crystal, space group, system, theory, E_vac − E_CBM [eV]
(11-20)-oriented rhombohedral MgPbO3 surface, No. 161, thickness t = 5.4 Å, DFT-LDA, 6.4